Computed values

subsurface interstitial N under the Si-terminated NbSi2(10-12) surface, the most weakly bound atom of an adsorbed layer of 4.9 N atoms/nm² (5 per cell), with the others left on the surface, most stable site up to 2.15 Å deep by rev-vdW-DF2 => vertical offset of N above the highest atoms of the clean substrate -0.77 angstrom, d_min(N–Si) 1.82 angstrom, d_min(N–Nb) 2.00 angstrom, shortest distance from this nitrogen atom to another nitrogen atom of the layer 2.71 angstrom, Bader net atomic charge Q(N) -1.88 e
transition state of nitrogen in-diffusion at the Al–Ni-terminated NiAl(110) surface, 10.0 at./nm² of adsorbed N (7 per simulation cell), path linking the weakest-bound atom's most stable surface and subsurface (to 2.15 Å depth) sites, others as surface spectators by rev-vdW-DF2 (remark: the layer reconstructs the surface, and other reconstructions may be lower) => vertical offset of N above the highest atoms of the clean substrate -0.96 angstrom, d_min(N–Ni) 1.85 angstrom, d_min(N–Al) 1.88 angstrom, shortest distance from this nitrogen atom to another nitrogen atom of the layer 2.66 angstrom, Bader net atomic charge Q(N) -1.72 e